Computed values

Within r2SCAN meta-GGA, Ca6Ag5Al in Immm is found to have a L* of 78, a colour parameter a* of 2, a yellowness (b*) of 9 and a C*ab of 9. Cu3Zn5 in Cmmm was studied in r2SCAN meta-GGA, where its L* equals 76, its colour parameter a* equals -5, its yellowness (b*) equals -9 and its C*ab equals 10. Within r2SCAN meta-GGA, YNi2Sn2 in P4/nmm is found to have a L* of 71, a colour parameter a* of 1, a yellowness (b*) of 4 and a C*ab of 4. Within r2SCAN meta-GGA, Pd12PtBi3 in P4/mmm is found to have a L* of 85, a colour parameter a* of -2, a yellowness (b*) of 2 and a C*ab of 2. Within r2SCAN meta-GGA, MgW2Ir3 in P4/mmm is found to have a L* of 81, a colour parameter a* of -3, a yellowness (b*) of 0.00 and a C*ab of 3. Within r2SCAN meta-GGA, Zr3PdPt2ZnGa2 in Amm2 is found to have a L* of 79, a colour parameter a* of 0.00, a yellowness (b*) of 3 and a C*ab of 3. Within r2SCAN meta-GGA, Cu2AgZn in Pmmn is found to have a L* of 93, a colour parameter a* of 0.00, a yellowness (b*) of 14 and a C*ab of 14. Nb5Cu in Cmmm was studied in r2SCAN meta-GGA, where its L* equals 83, its colour parameter a* equals 1, its yellowness (b*) equals 5 and its C*ab equals 5. Within r2SCAN meta-GGA, SrMg2Au2 in P4/mmm is found to have a L* of 92, a colour parameter a* of -1, a yellowness (b*) of 3 and a C*ab of 3. Ti6MoRu in I4/mmm was studied in r2SCAN meta-GGA, where its L* equals 80, its colour parameter a* equals -2, its yellowness (b*) equals 2 and its C*ab equals 3. La2Pt4AlGe3 in P-4m2 was studied in r2SCAN meta-GGA, where its L* equals 71, its colour parameter a* equals 5, its yellowness (b*) equals -1 and its C*ab equals 5. ScNiIr in Imma was studied in r2SCAN meta-GGA, where its L* equals 84, its colour parameter a* equals 0.00, its yellowness (b*) equals 2 and its C*ab equals 2. SrPdSnSb in Cmcm was studied in r2SCAN+rVV10, where its L* equals 78, its colour parameter a* equals 1, its yellowness (b*) equals 9 and its C*ab equals 9. LaRh2ZnSi in P4/nmm was studied in r2SCAN meta-GGA, where its L* equals 77, its colour parameter a* equals 1, its yellowness (b*) equals 1 and its C*ab equals 2. Within r2SCAN+rVV10, BaSn2Sb2 in I4/mmm is found to have a L* of 78, a colour parameter a* of 1, a yellowness (b*) of -2 and a C*ab of 2. Within r2SCAN meta-GGA, Sc4AgZn3 in P4/mmm is found to have a L* of 73, a colour parameter a* of 3, a yellowness (b*) of 1 and a C*ab of 3. Within r2SCAN meta-GGA, ordered SrAg2Sb0.5As1.5 in P-4m2 is found to have a L* of 65, a colour parameter a* of 0.00, a yellowness (b*) of -4 and a C*ab of 4. IrCu6Zn10 in P-31m was studied in r2SCAN meta-GGA, where its L* equals 85, its colour parameter a* equals -1, its yellowness (b*) equals 7 and its C*ab equals 7. Within r2SCAN meta-GGA, MgAlSi in P4/nmm is found to have a L* of 70, a colour parameter a* of 4, a yellowness (b*) of -22 and a C*ab of 22. Within r2SCAN meta-GGA, Mg3TaIr4 in P4/mmm is found to have a L* of 79, a colour parameter a* of -5, a yellowness (b*) of 3 and a C*ab of 6. YMg2Ga6 in P6/mmm was studied in r2SCAN meta-GGA, where its L* equals 88, its colour parameter a* equals -2, its yellowness (b*) equals 0.00 and its C*ab equals 2. Within r2SCAN meta-GGA, Ca2ZrRh3 in Cmmm is found to have a L* of 75, a colour parameter a* of 0.00, a yellowness (b*) of 12 and a C*ab of 12. Mg4PtAg in C2/m was studied in r2SCAN meta-GGA, where its L* equals 86, its colour parameter a* equals 0.00, its yellowness (b*) equals 1 and its C*ab equals 1. La6Au3N2 in I4/mmm was studied in r2SCAN meta-GGA, where its L* equals 74, its colour parameter a* equals 1, its yellowness (b*) equals 17 and its C*ab equals 17.